[PBE] Li3Ga2AlO6 (space group C2/m), (010) surface, 13.0 Å film: conduction band minimum below the vacuum level = 2.93 eV